Compound	Space group	Case	Functional	Remark	Result
beta-molybdenum diboride(11-20) surface	-	7.5-Å-thick slab	PBE	-	surface energy γ 3.04 J/m²
Ge2 Pb1 Si1(11-20) surface	P3m1	10.4-Å-thick slab	r2SCAN	-	electron affinity 4.43 eV
Cd2Zn3S3Se2	R3m	-	PBEsol	-	lowest ω_opt(Γ) (< 0 if imaginary) 28.41 cm⁻¹
Cd1 P1 Sb1 Sn1	R3m	arsenic on the phosphorus site (AsP), 1-in-7 replacement	PBE	-	substitutional energy -0.08 eV
Al1 Na1 Si1	-	(100)-cut slab, approx. thickness 8 Å, Zn instead of the outermost Al	LDA	-	work function 4.03 eV
C40 niobium disilicide(0001) surface	-	6.6-Å-thick slab	PW91	-	average DOS within approximately ±0.2 eV of the Fermi level 0.900 states/eV per atom
Se1 Te8(100) surface	C2	3.7-Å-thick slab	HSE06@PBE	-	electron affinity 3.71 eV
Hf1 Mg4 N4	P-43m	-	PBEsol	-	lattice parameter a 4.885 angstrom
Ge1 Si8 Sn1	R3m	-	GFN1-xTB (tight binding)	-	calculated E_LUMO − E_HOMO 0.058 eV
zinc blende mercury(II) telluride(110) surface	-	14.1-Å-thick slab	RPBE+D3(BJ)	doubtful: it includes the strain energy of another functional's geometry	surface energy γ 0.44 J/m²
Ga3P2As	P3m1	(11-20) surface, 5.8 Å film	PET-OMat-S (machine-learned potential)	-	surface energy γ 0.69 J/m²
Mg1 Pb1(001) surface	Pmma	21.4-Å-thick slab	MACE-MPA-0 (machine-learned potential)	-	surface energy γ 0.37 J/m²